DFT results

bulk MgF2 (space group P42/mnm), etch reaction MgF2(s) + 2 HCl(g) → MgCl2(g) + 2 HF(g) by HSE06-D3(BJ)//r2SCAN+rVV10 (remark: only r2SCAN+rVV10 has a lab check's verdict) => overall reaction energy per atom removed 3.71 eV